Computed values

C in place of N at the 180° domain wall on (21-30) in wurtzite AlN, an IDB* with a kink every 2½ cells, whose step moves those kinks, charge -1, one defect per 123 Å² of wall; HSE06 on r2SCAN+rVV10 geometries (remark: not checked against measurements; uncorrected for its images' field, which can attract the wall); domain-wall binding energy of the defect (positive = bound) 0.012 eV; absolute difference in defect energy between the two domains 0.000 eV
polar orthorhombic Pca2₁ ZrO2 with La on an Zr site paired with a vacant O site at the 180° domain wall on (010), Pbca-type DW (tetragonal-mode reversal, no polar-layer shift), charge state +1, complex at (0, 0, 0) and (-0.25, -0.25, -0.25) of the nonpolar parent, 3-coordinate O site, 54 Å² of DW per complex; HSE06 on r2SCAN+rVV10 geometries (remark: not checked against measurements; the defect changes its form as the wall passes; a layer can be half reversed, so the wall's places are only nominal; uncorrected for its images' field, which can attract the wall); domain-wall binding energy of the defect (positive = bound) -0.019 eV
Sc in place of Zr at the 180° domain wall on (010) in polar orthorhombic (Pca21) ZrO2, with the tetragonal pattern kept and the polar layers in register, charge -1, defect at (0, 0, 0) of the non-polar parent's cell, one defect per 54 Å² of wall; HSE06 on r2SCAN+rVV10 geometries (remark: not checked against measurements; the wall slides freely from some places; uncorrected for its images' field, which can attract the wall); domain-wall binding energy of the defect (positive = bound) 0.003 eV
nitrogen substituted on the oxygen site at the 180° domain wall on (100) in ferroelectric Pca2_1 HfO2, with the tetragonal pattern reversed and the polar layers in register, charge -1, defect at (0.25, 0.75, 0.25) of the non-polar parent's cell, 3-fold O site, one defect per 51 Å² of wall; r2SCAN on r2SCAN+rVV10 geometries (remark: not checked against measurements; uncorrected for its images' field, which can attract the wall); domain-wall binding energy of the defect (positive = bound) 0.052 eV; absolute difference in defect energy between the two domains 0.002 eV
Si in place of Hf at the 180° domain wall on (100) in polar orthorhombic (Pca21) Hf0.5Zr0.5O2, with the tetragonal pattern kept and the polar layers in register, cations ordered in planes that alternate along c, charge 0, defect at (0, 0, 0) of the non-polar parent's cell, one defect per 51 Å² of wall; r2SCAN on r2SCAN+rVV10 geometries (remark: not checked against measurements; the defect partly reverses its neighbours; the wall slides freely from some places; the fixed cell favours places midway through a step; the wall is held partway through a step, so it depends on the defects' spacing); domain-wall binding energy of the defect (positive = bound) 0.288 eV
pair of scandium atoms replacing gallium at the 180-degree domain wall on (10-10) in wurtzite GaN, zigzag inversion domain boundary IDB*, charge state 0, defect at fractional coordinates (0.333, 0.667, 0) and (-0.333, 0.333, -0.5) of the non-polar parent cell, one defect per 99 Å² of wall; r2SCAN on r2SCAN+rVV10 geometries (remark: not checked against measurements); domain-wall binding energy of the defect (positive = bound) 0.222 eV; absolute difference in defect energy between the two domains 0.000 eV
Sc substituting for Al paired with an N vacancy at the 180° domain wall on (21-30) in wurtzite AlN, IDB* model, kink interval 2½ cells, step mechanism: kink motion, charge: +1, sites: (0.333, 0.667, 0) and (0.333, 0.667, 0.5) in nonpolar parent cell coordinates, wall area per defect: 82 Å²; PBEsol on r2SCAN+rVV10 geometries (remark: not checked against measurements; uncorrected for its images' field, which can attract the wall); domain-wall binding energy of the defect (positive = bound) 0.242 eV; absolute difference in defect energy between the two domains 0.178 eV
H in place of N at the 180° domain wall on (11-20) in wurtzite AlN, the armchair inversion boundary, charge +2, one defect per 107 Å² of wall; LDA on r2SCAN+rVV10 geometries (remark: not checked against measurements; uncorrected for its images' field, which can attract the wall); domain-wall binding energy of the defect (positive = bound) 0.391 eV; absolute difference in defect energy between the two domains 0.000 eV
Sr in place of Hf at the 180° domain wall on (100) in polar orthorhombic (Pca21) Hf0.5Zr0.5O2, with the tetragonal pattern reversed and the polar layers in register, cations ordered in planes that alternate along c, charge -2, defect at (0, 0, 0) of the non-polar parent's cell, one defect per 51 Å² of wall; HSE06 on r2SCAN+rVV10 geometries (remark: not checked against measurements; uncorrected for its images' field, which can attract the wall); domain-wall binding energy of the defect (positive = bound) 0.285 eV; absolute difference in defect energy between the two domains 0.011 eV
substitutional Ba on the Al site at the 180° domain wall lying in the (10-10) plane of wurtzite AlN, zigzag IDB* wall, defect charge q = -1, A_wall = 93 Å² per defect; r2SCAN+rVV10 (remark: not checked against measurements; a deeper place may be missing; uncorrected for its images' field, which can attract the wall); domain-wall binding energy of the defect (positive = bound) 0.117 eV
Si in place of Al at the 180° domain wall on (21-30) in wurtzite AlN, an IDB* with a kink every 2½ cells, whose step moves those kinks, charge +1, one defect per 82 Å² of wall; PBEsol on r2SCAN+rVV10 geometries (remark: not checked against measurements; uncorrected for its images' field, which can attract the wall); domain-wall binding energy of the defect (positive = bound) 0.091 eV; absolute difference in defect energy between the two domains 0.000 eV
Si in place of Zr at the 180° domain wall on (100) in polar orthorhombic (Pca21) ZrO2, with the tetragonal pattern reversed and the polar layers in register, charge 0, defect at (0, 0, 0) of the non-polar parent's cell, one defect per 51 Å² of wall; LDA on r2SCAN+rVV10 geometries (remark: not checked against measurements; the defect partly reverses its neighbours; the two domains differ here, though by symmetry they shouldn't; the wall slides freely from some places); domain-wall binding energy of the defect (positive = bound) -0.135 eV
co-substituted Sc_Al–O_N pair at the 180° (10-10) DW in wurtzite-phase AlN, zigzag inversion domain boundary IDB*, charge state +1, defect at fractional coordinates (0.333, 0.667, 0) and (0.333, 0.667, 0.5) of the non-polar parent cell, one defect per 93 Å² of wall; LDA on r2SCAN+rVV10 geometries (remark: not checked against measurements; uncorrected for its images' field, which can attract the wall); domain-wall binding energy of the defect (positive = bound) 0.143 eV; absolute difference in defect energy between the two domains 0.268 eV
co-substituted B_Al–O_N pair at the 180° (11-20) DW in wurtzite-phase AlN, inversion boundary with armchair geometry, one defect of charge +1 per 107 Å² of boundary, on sites (0.333, 0.667, 0) and (-0.333, 0.333, 0) of the nonpolar prototype cell; HSE06 on r2SCAN+rVV10 geometries (remark: not checked against measurements; uncorrected for its images' field, which can attract the wall); domain-wall binding energy of the defect (positive = bound) 0.469 eV; absolute difference in defect energy between the two domains 0.000 eV
yttrium substituted on the hafnium site at the 180° domain wall on (110) in ferroelectric Pca2_1 HfO2, with the tetragonal pattern reversed and the polar layers in register, charge -1, defect at (0, 0, 0) of the non-polar parent's cell, one defect per 73 Å² of wall; HSE06 on r2SCAN+rVV10 geometries (remark: not checked against measurements; uncorrected for its images' field, which can attract the wall); domain-wall binding energy of the defect (positive = bound) 0.049 eV; absolute difference in defect energy between the two domains 0.001 eV
lanthanum substituted on the hafnium site at the 180° domain wall on (010) in ferroelectric Pca2_1 Hf0.5Zr0.5O2, with the tetragonal pattern reversed and the polar layers in register, which is locally Pbca, cations ordered in planes that alternate along c, at +1% biaxial strain across the polar axis, charge -1, defect at (0, 0, 0) of the non-polar parent's cell, one defect per 53 Å² of wall; HSE06 on r2SCAN+rVV10 geometries (remark: not checked against measurements; uncorrected for its images' field, which can attract the wall); domain-wall binding energy of the defect (positive = bound) 0.095 eV; absolute difference in defect energy between the two domains 0.000 eV